Simulation summary

compound, symmetry, theory, volume per atom [Å³/atom]
YMo5, P4/mmm, r2SCAN meta-GGA, 18